First-principles data

Compound & Symmetry & System & Functional & Remark & Result \\
\hline
ordered AlAs$_{0.5}$P$_{0.5}$ & P$\bar{4}$m2, no. 115 & O$_{\mathrm{As}}$ & HSE06 & further charges may be stable & (−1/+1) thermodynamic transition level above the valence band edge 1.57 eV; (−1/+1) thermodynamic transition level below the conduction band edge 0.34 eV \\
Cu$_2$MgSiS$_4$ & I$\bar{4}$2m, no. 121 & P$_{\mathrm{Si}}$ & r²SCAN with HSE06 band edges & - & PL band width W(300 K) for hole capture by the 0 state 0.39 eV \\
LaNiO$_2$(100) slab & P4/mmm, no. 123 & LaO-terminated, with NiO beneath & r2SCAN & - & work function 1.90 eV \\
G-phase Ti$_6$Co$_{16}$Si$_7$(100) slab & - & terminated by 4 Co, with 4 Co and Ti beneath and, on the other side, Ti$_4$Si$_3$-terminated, with 4 Co beneath & r2SCAN & - & average surface energy 2.48 J/m^2; half the trace of the mean surface stress tensor (tensile positive) 1.4 N/m \\
Bi$_2$WO$_6$(010) slab & C2/m, no. 12 & Bi$_2$WO$_6$-terminated, with Bi$_2$WO$_6$ beneath & r2SCAN & - & isotropic part of the surface stress tensor (positive for tension) -0.6 N/m \\
BaGa2O3S & Imm2 & (110) surface, ending in S over GaO, from the bulk band edges & HSE06 & - & ionization energy 7.46 eV \\
MgSn$_2$O$_3$ & Pnma, no. 62 & V$_{\mathrm{O}}$, Wyckoff 4c, x = 0.09, y = 0.25, z = 0.05 & r²SCAN with HSE06 band edges & further charges may be stable & zero-phonon energy for electron capture at a centre of charge +1 1.07 eV; reorganization energy for electron capture by the q = +1 defect 0.47 eV; average phonon energy for electron capture in charge state +1 40 meV; Huang–Rhys factor S (lower bound, electron capture, q = +1) 11.8; classical energy barrier to non-radiative electron capture by the defect in charge state +1 0.19 eV; luminescence band maximum for radiative capture of an electron by the defect with charge +1 0.60 eV \\
CaP$_2$O$_6$ & Cc, no. 9 & H$_{\mathrm{i}}$ & r²SCAN with HSE06 band edges & - & (−1/+1) thermodynamic transition level above the valence band edge 4.47 eV; (−1/+1) thermodynamic transition level below the conduction band edge 3.22 eV \\
AgNi(CO$_3$)$_2$(110) slab & C2/c, no. 15 & terminated by a half layer of O, with a half layer of O and C beneath, from the bulk band edges & r²SCAN+U & - & electron affinity χ 6.53 eV \\
SiC & - & Cl migration by the interstitial mechanism, 4H, charge -1 & RPA+ on r²SCAN's orbitals & this method missed its lab check & migration energy barrier E$_m$ within the (0 0 1) plane 1.21 eV \\
La$_2$Ti$_2$O$_7$ & P2$_1$, no. 4 & V$_{\mathrm{La}}$, on the 2a site, fractional coordinates 0.23, 0.59, 0.4 & HSE06 & further charges may be stable & (−3/−1) thermodynamic transition level above the valence band edge 1.33 eV; (−3/−1) thermodynamic transition level below the conduction band edge 3.23 eV \\
berlinite (AlPO$_4$) & P3$_1$21, no. 152 & O$_{\mathrm{i}}$ & r²SCAN with HSE06 band edges & - & (0/+1) thermodynamic transition level above the valence band edge 1.32 eV; (0/+1) thermodynamic transition level below the conduction band edge 6.39 eV; (−1/0) thermodynamic transition level above the valence band edge 3.94 eV; (−1/0) thermodynamic transition level below the conduction band edge 3.77 eV; (−2/−1) thermodynamic transition level above the valence band edge 4.26 eV; (−2/−1) thermodynamic transition level below the conduction band edge 3.45 eV \\
SrMg$_2$N$_2$ & P$\bar{3}$m1, no. 164 & C$_{\mathrm{N}}$, at the chemical potential limit most favorable to the defect & r²SCAN with HSE06 band edges & - & formation energy with the Fermi level at midgap 2.89 eV \\
Sc$_2$S$_3$ & P$\bar{1}$, no. 2 & self-trapped electron & r2SCAN & no self-trapped carrier was found & energy gain upon self-trapping 0.00 eV \\
GaAl$_2$C(0001) slab & P6$_3$/mmc, no. 194 & Al-terminated, with C beneath & r2SCAN & - & work function 4.64 eV \\
α-GaN & - & (Ge$_{\mathrm{Ga}}$ + Li$_{\mathrm{Ga}}$) complex & HSE06 & - & E$_b$ (> 0 is attractive) for E$_F$ at the VBM 0.25 eV; E$_b$ (> 0 is attractive) for E$_F$ at midgap 1.03 eV; E$_b$ (> 0 is attractive) for E$_F$ at the CBM 1.03 eV; E$_b$ (> 0 is attractive) for neutral pair from neutral constituents 3.26 eV \\
MgP$_4$(001) slab & P2$_1$/c, no. 14 & Mg-terminated, with P beneath, from the bulk band edges & r2SCAN & - & ionization energy 4.09 eV \\
Ba2As2S5 & Pca21 & (210) surface, ending in half a plane of As2S10 over AsS, from the bulk band edges & r²SCAN+rVV10 & - & ionization energy 5.15 eV \\
C15 NbCo$_2$(110) slab & - & terminated by a half layer of Co, with NbCo beneath & r2SCAN & - & work function 4.32 eV \\
ordered Mg$_{0.5}$Zn$_{0.5}$S(110) slab & Pna2$_1$, no. 33 & ZnS-terminated, with MgS beneath, from the bulk band edges & r2SCAN & - & electron affinity χ 3.05 eV \\
zircon (ZrSiO$_4$) & - & (Y$_{\mathrm{Zr}}$ + H$_{\mathrm{i}}$) complex & HSE06 & - & (−2/0) thermodynamic transition level above the valence band edge 5.07 eV; (−2/0) thermodynamic transition level below the conduction band edge 1.38 eV \\
C$_9$H$_7$NO$_4$Zn & C2/c, no. 15 & - & r²SCAN+rVV10 with HSE06 band edges & only lower bounds & E$_C$ − E$_F$ at the n-type dopability limit 0.37 eV \\
scheelite-type ScVO$_4$ & I4$_1$/a, no. 88 & Vac$_{\mathrm{Sc}}$ & HSE06 & - & (−3/−1) thermodynamic transition level above the valence band edge 1.43 eV; (−3/−1) thermodynamic transition level below the conduction band edge 2.55 eV \\
Fe$_3$Ge(100) slab & Fm$\bar{3}$m, no. 225 & terminated by a half layer of Fe, with FeGe beneath & r2SCAN & - & isotropic part of the surface stress tensor (positive for tension) 1.4 N/m \\